Y-Mg-Ag compound YMg₉Ag₃ (C2/m, No. 12) / DFT (r2SCAN) (remark: metallic, and in good metals electrons carry most of the heat) / electronic thermal conductivity by Wiedemann Franz at 300 K 45 W/(m K) / bulk over shear modulus 1.97 / longitudinal sound speed 4.83 km/s / transverse sound speed 2.66 km/s / mean sound speed 2.96 km/s / Debye temperature 319 K / minimum lattice thermal conductivity 0.74 W/(m K)
C13H15NO3 (P-1) / r²SCAN+rVV10 / mean electron mass 40.00 m_e